Computed values

TaVCo2 (space group P21/m) by r2SCAN meta-GGA -> mean bond length between the V site and its 7 nearest neighbours 2.440 Å